Simulation summary

compound; symmetry; theory; calculated smallest valence-to-conduction band separation at the same k-point [eV]; ρ_calc [g cm⁻³]; E_compound − E_competing phases [meV atom⁻¹]
orthorhombic Li4ZnTeO6; Fdd2, No. 43; HSE; 5.10; 4.71; -5